First-principles data

Crystal & Space group & System & Theory & Remark & Electron work function [eV] & measured \\
\hline
BaCu2P2 (barium copper phosphide) & P4/nmm, tetragonal & (100)-oriented surface, slab thickness = 8.5 Å & GGA-PBEsol & - & 3.77 & - \\
La3Co2Ga3 & C2/m & (010) surface, 10.9 Å film & rMS-RPBEl & - & 3.12 & - \\
Zr2AlSi2 (zirconium aluminum silicide) & C2/c, monoclinic & (010)-oriented surface, slab thickness = 7.8 Å & r2SCAN+SOC & doubtful: the k-mesh, or the interpolation on it, may be too coarse & 3.78 & - \\
CuZn3Ga intermetallic & Cmcm, orthorhombic & (100)-oriented surface, slab thickness = 6.4 Å & DFT-LDA & - & 4.76 & - \\
SrAu6Ge (strontium gold germanide) & R-3m, rhombohedral & (11-20)-oriented surface, slab thickness = 10.3 Å & GGA-PBEsol & - & 4.75 & - \\
RhCu5 intermetallic & R32, rhombohedral & (10-10)-oriented surface, slab thickness = 6.4 Å & GGA-PBEsol & - & 4.66 & - \\
La3IrPt2 intermetallic & C2/m, monoclinic & (100)-oriented surface, slab thickness = 20.6 Å & GGA-PBEsol & - & 3.25 & - \\
W2Al intermetallic & P-3m1, trigonal & (11-20)-oriented surface, slab thickness = 6.6 Å & HSE & - & 4.89 & - \\
rock-salt ThN & Fm-3m & (001) surface, 7.7 Å film & r²SCAN & - & 2.21 & ThN (Fm-3m): work function = 3.1 eV \\
CaCo4Sn6 intermetallic & I-42m, tetragonal & (001)-oriented surface, slab thickness = 13.9 Å & mBEEF & - & 4.73 & - \\
NiFe intermetallic & I41/amd, tetragonal & (101)-oriented surface, slab thickness = 12.5 Å & r²SCAN & - & 4.37 & - \\
W3Mo2 intermetallic & R-3m, rhombohedral & (0001)-oriented surface, slab thickness = 13.6 Å & r²SCAN & - & 4.23 & - \\
Co3Ni8 & C2/m & (100) surface, 11.3 Å film & HSE & - & 4.12 & - \\
AuBi2Sb & R-3m & (10-10) surface, 7.4 Å film & HISS & doubtful & 4.35 & - \\
Ba2Sr3Pd intermetallic & Immm, orthorhombic & (100)-oriented surface, slab thickness = 11.0 Å & r2SCAN+SOC & - & 2.49 & - \\
SrNi2Ge & R-3m & (11-20) surface, 8.2 Å film & OFR2 & - & 3.37 & - \\